Calculated properties

* CoMnScV [P4mm, No. 99], (110) slab, 6.2 Å film: GGA-PBEsol (remark: doubtful) mean nearest-neighbor separation 2.400 Å, separation of the film's two opposite outermost atomic planes 4.792 Å, minimum nearest-neighbour distance 2.255 Å
* AsCd2Cl [P3m1, No. 156], (11-20) slab, 4.4 Å film: WC E_vac − E_CBM 3.82 eV
* N5Nb3V2 [Amm2, No. 38], (010) slab, 7.1 Å film: GGA-PBE DOS within ~0.2 eV of EF 0.563 states/eV per atom
* GeO4Sn [Pmn2_1, No. 31], (100) slab, 4.6 Å film: GGA-PBEsol surface formation energy 1.89 J/m2
* TiSi [Cmmm], neutral H interstitial, 32-atom cell: r²SCAN DOS within ~0.4 eV of EF 0.530 states/eV per atom
* gallium(III) nitride [P6_3mc, No. 186], Ga-site Mn, under +4.5% of biaxial strain in the (0001) plane, 1 in 18: GGA-PBE net μ_spin per cell 4 μB, largest atomic spin magnetic moment 3.538 μB
* GeSi [P3m1, No. 156]: PBE0 calculated largest gap near EF 2.088 eV, calculated HOMO-LUMO gap 2.088 eV; vs experimental value: Si0.5Ge0.5 (alloy, amorphous): optical gap = 1.45 eV (film, hydrogenated a-Si,Ge:H, about 50 at.% Ge, glow discharge, Tauc plot)
* ZrNbC2 [R-3m], Ti substituting for Nb, 1 in 7: vdW-DF-cx DOS within ~0.4 eV of EF 0.300 states/eV per atom
* ScGa [Pm-3m], (110) surface, 14.2 Å film: DFT-LDA (remark: doubtful: it includes the strain energy of another functional's geometry) surface formation energy 1.46 J/m2
* nickel monosilicide [Pmmn, No. 59], neutral Si-on-Ni antisite, 32-atom cell: r²SCAN DOS within ~0.4 eV of EF 0.343 states/eV per atom
* GeO7Sc2Si [Cm, No. 8]: GGA-PBEsol incompressibility 149 GPa
* AlGaIn2O6 [R3, No. 146]: PBEsol+D3(BJ) atomic volume 10.7 Å3/atom
* RbSn2AsBr2 [P-6m2], S substituting for Br, 1 in 8: SCAN (remark: doubtful: the moment doesn't fit the electron count, so bands are partly filled on this k-mesh) net μ_spin per cell 0.556 μB, largest atomic spin magnetic moment 0.056 μB
* gallium(III) arsenide, (110) film, about 10 Å thick: HSE06@PBE calculated direct band gap 1.504 eV
* AlGaNP [P3m1, No. 156], (11-20) slab, 5.3 Å film: GGA-PBE ionization potential (IP) 5.48 eV
* L10 CuNi: DFT-LDA atomic volume 10.4 Å3/atom
* Al3Ga3N5P [P3m1, No. 156], Al-site Mg (site 2 of 3), 1 in 9: PET-OMat-S (machine-learned potential) substitutional energy 1.13 eV
* PtCdAl2 [P-3m1]: GGA-PBE DOS within ~0.2 eV of EF 0.511 states/eV per atom, average band velocity magnitude at EF 7.471 10⁵ m/s
* tungsten mononitride [P6_3mc, No. 186], (10-10) slab, 7.5 Å film: GGA-PBE (remark: doubtful: it includes the strain energy of another functional's geometry) surface formation energy 1.34 J/m2
* C2Si5Sn [Amm2, No. 38]: GGA-PBE atomic volume 16.1 Å3/atom
* Ir3Se4Te4 [P-1, No. 2], Se-site Br (3-fold site), 1 in 12: GGA-PBE DOS within ~0.4 eV of EF 0.367 states/eV per atom
* AlBN2 [Pmn2_1, No. 31]: GGA-PBEsol atomic volume 8.0 Å3/atom
* PbGeSSe [Pmn21], (100) surface, 8.1 Å film: revTPSS (remark: doubtful: it includes the strain energy of another functional's geometry) surface formation energy 0.18 J/m2
* Ga2InN3 [Cmc2_1, No. 36], (100) slab, 5.0 Å film: HSE06@PBE calculated band gap Eg 2.10 eV